Simulation summary

When Nb3Mo2CrC2N4 (Cm) is calculated with mTASK, the electronic DOS in a window of about ±0.4 eV centered on the Fermi energy is 0.325 states/eV per atom.
When Fe₇SnAl₄ intermetallic (P-3m1, No. 164) is calculated with HISS, the electronic DOS in a window of about ±0.4 eV centered on the Fermi energy is 0.218 states/eV per atom, the spin polarization ratio near the Fermi energy is -25.71 % and the largest on-site spin moment is 3.024 μ_B.
When Sc₂AsSb (P4/mmm, No. 123) is calculated with HSE, the electronic DOS in a window of about ±0.4 eV centered on the Fermi energy is 0.102 states/eV per atom.
When the titanium lead carbide TiPbC₂ (P3m1, No. 156) is calculated with r2SCAN+rVV10, the electronic DOS in a window of about ±0.4 eV centered on the Fermi energy is 0.245 states/eV per atom.
We ran HSE on the molybdenum chromium antimonide MoCrSb₄ (Cm, No. 8) (+1.2% biaxial strain in the (001) plane) and found that its electronic DOS in a window of about ±0.4 eV centered on the Fermi energy is 0.304 states/eV per atom and its largest on-site spin moment is 3.532 μ_B.
When La₃Ag₂NiGa₂Sn (Ima2, No. 46) is calculated with r²SCAN, the electronic DOS in a window of about ±0.4 eV centered on the Fermi energy is 0.621 states/eV per atom and the energy per atom referenced to the Amm2 atomic arrangement is 2.726 meV/atom.
We ran r2SCAN+SOC on NbSi₇C₃Ge₅ (R3m, No. 160) and found that its electronic DOS in a window of about ±0.4 eV centered on the Fermi energy is 0.204 states/eV per atom.
We ran vdW-DF3-opt1 on the hafnium nickel germanide Hf₃Ni₄Ge₄ (Immm, No. 71) and found that its electronic DOS in a window of about ±0.4 eV centered on the Fermi energy is 0.399 states/eV per atom.
When NiV2S4 (C2/m) (on the lattice of NiAl2S4) is calculated with GGA-PBEsol, the electronic DOS in a window of about ±0.4 eV centered on the Fermi energy is 0.842 states/eV per atom, the arithmetic mean of the Voigt and Reuss shear moduli is 40.09 GPa, the Young's modulus (Voigt–Reuss–Hill average) is 98.25 GPa, the largest on-site spin moment is 0.206 μ_B, the Poisson's ratio (Hill) is 0.225 and the longitudinal sound velocity vl (polycrystalline) is 5.128 km/s.
We ran LDA on Mo₃Co₄Ni₅ intermetallic (P4/mmm, No. 123) (-2.25% uniaxial strain along [110]) and found that its electronic DOS in a window of about ±0.4 eV centered on the Fermi energy is 1.268 states/eV per atom.
When W₂NiPt intermetallic (I4/mmm, No. 139) is calculated with HSE, the electronic DOS in a window of about ±0.4 eV centered on the Fermi energy is 0.573 states/eV per atom.
When CoOF (P4₁2₁2, No. 92) is calculated with LDA (remark: not the ground state), the electronic DOS in a window of about ±0.4 eV centered on the Fermi energy is 0.830 states/eV per atom, the spin polarization ratio near the Fermi energy is -26.12 % and the largest on-site spin moment is 1.553 μ_B.
We ran mTASK on W4PtS10 (C2/m) and found that its electronic DOS in a window of about ±0.4 eV centered on the Fermi energy is 0.225 states/eV per atom.
When Ni₆In₂Sn₄BiSb (P1, No. 1) is calculated with GGA-PBEsol, the electronic DOS in a window of about ±0.4 eV centered on the Fermi energy is 0.463 states/eV per atom.
When Ti3NbSe3Te5 (P3m1) is calculated with rev-vdW-DF2, the electronic DOS in a window of about ±0.4 eV centered on the Fermi energy is 0.669 states/eV per atom.
We ran AM05 on the tantalum aluminum sulfide Ta₃Al₂S₆ (R32, No. 155) and found that its electronic DOS in a window of about ±0.4 eV centered on the Fermi energy is 0.253 states/eV per atom.